Computed values

With r2SCAN, we obtain for La₂Rh₂Zn (C2/c, #15) an EFG tensor eigenvalue V_zz for La of 10.5 ×10²¹ V/m², a La-site field-gradient asymmetry parameter of 0.84, a magnitude of C_Q(La) of 52.2 MHz, a highest pure quadrupole resonance frequency of lanthanum of 10.3 MHz, an EFG tensor eigenvalue V_zz for Rh of -14.4 ×10²¹ V/m² and a Rh-site field-gradient asymmetry parameter of 0.94.
With r2SCAN, we obtain for YZrGa6 (P4/mmm) an EFG tensor eigenvalue V_zz for Y of 2.54 ×10²¹ V/m², an Y-site field-gradient asymmetry parameter of 0.00, an EFG tensor eigenvalue V_zz for Zr of -2.73 ×10²¹ V/m², a Zr-site field-gradient asymmetry parameter of 0.00, a magnitude of C_Q(Zr) of 11.6 MHz and a highest pure quadrupole resonance frequency of zirconium of 3.48 MHz.
Calculations on Nd₃Si₂S₈Br (C2/c, #15) with r2SCAN yield an EFG tensor eigenvalue V_zz for Si of -0.88 ×10²¹ V/m², a Si-site field-gradient asymmetry parameter of 0.17, an EFG tensor eigenvalue V_zz for Br of -14.3 ×10²¹ V/m², a Br-site field-gradient asymmetry parameter of 0.14, a magnitude of C_Q(Br) of 106 MHz and a highest pure quadrupole resonance frequency of bromine of 53.4 MHz.
Calculations on InGaO₃ (R-3, #148) with r2SCAN yield an EFG tensor eigenvalue V_zz for In of 5.03 ×10²¹ V/m², an In-site field-gradient asymmetry parameter of 0.00, a magnitude of C_Q(In) of 93.8 MHz, a highest pure quadrupole resonance frequency of indium of 15.6 MHz, an EFG tensor eigenvalue V_zz for Ga of 2.13 ×10²¹ V/m² and a Ga-site field-gradient asymmetry parameter of 0.00.